Computed values

At the DFT (r2SCAN) level, the (110) surface of ZnAl2S4 in I-4 (ending in half a plane of AlS2 over ZnAlS2) shows an Al surface-atom displacement along the outward normal, referenced to the slab center of -0.34 Å.
At the DFT (r2SCAN) level, the orthorhombic Pd₃Te₂ (100) surface in Cmcm (Pd₃Te₂ termination above Pd₃Te₂) shows a Pd surface-atom displacement along the outward normal, referenced to the slab center of -0.46 Å.
At the DFT (r2SCAN) level, the CrB-type ZrAl (021) surface in Cmcm (Al termination above Zr) shows an Al surface-atom displacement along the outward normal, referenced to the slab center of -0.03 Å.
According to DFT (r2SCAN), the monoclinic KTeOF₃ (201̄) surface in P2₁ (a half-occupied layer of F termination above K, Te, a half-occupied layer of F and O₂F₂) has a F surface-atom displacement along the outward normal, referenced to the slab center of 0.09 Å.
At the DFT (r2SCAN) level, the (001) surface of V2Se in C2/m (ending in VSe over Se) shows a Se surface-atom displacement along the outward normal, referenced to the slab center of 0.07 Å and a V surface-atom displacement along the outward normal, referenced to the slab center of -0.24 Å.
According to DFT (r2SCAN), the rhombohedral Sc₄Pt₃Zn (101̄1) surface in R3̄m (a half-occupied layer of Zn termination above Sc) has a Zn surface-atom displacement along the outward normal, referenced to the slab center of -0.04 Å.
According to DFT (r2SCAN), the orthorhombic TlFe₂S₂ (150) surface in Cmcm (S termination above TlFe₂) has a S surface-atom displacement along the outward normal, referenced to the slab center of -0.11 Å.
At the DFT (r2SCAN) level, the cubic Sr₂OsH₆ (111) surface in Fm3̄m (Sr termination above 3 H) shows a Sr surface-atom displacement along the outward normal, referenced to the slab center of -0.10 Å.
At the DFT (r2SCAN) level, the (111) surface of β-brass (CuZn) (a half-occupied layer of Cu termination above Zn) shows a Cu surface-atom displacement along the outward normal, referenced to the slab center of -0.38 Å.
According to DFT (r2SCAN), the orthorhombic NbPd₂ (110) surface in Immm (NbPd₂ termination above NbPd₂) has a Pd surface-atom displacement along the outward normal, referenced to the slab center of -0.02 Å and a Nb surface-atom displacement along the outward normal, referenced to the slab center of -0.12 Å.
At the DFT (r2SCAN) level, the trigonal CaCu₂S₂ (101̄1) surface in P3̄m1 (Cu termination above S) shows a Cu surface-atom displacement along the outward normal, referenced to the slab center of -0.71 Å.
According to DFT (r2SCAN), the tetragonal Ba₃Ti₂S₇ (101) surface in I4/mmm (a half-occupied layer of Ba termination above S) has a Ba surface-atom displacement along the outward normal, referenced to the slab center of -0.33 Å.